Calculated properties

formula & space group & system & theory & remark & result \\
\hline
Pd2AgSb & #225 & - & DFT (r2SCAN) & - & cell volume per atom 17.1 A^3/atom \\
BaZnO2(100) surface & #33 & d_slab = 6.3 Å & DFT (PBEsol) & - & surface formation energy 0.49 J m-2 \\
tetradymite-type Sb2SeTe2 & - & Be_Sb, 1 of 14 replaced & HSE06+D3(BJ) & doubtful & substitutional energy 0.68 eV \\
BiSb3Se6 & #8 & - & hybrid DFT (HSE06) & - & theoretical width of the largest electronic gap close to EF 0.453 eV; theoretical HOMO-LUMO gap 0.453 eV \\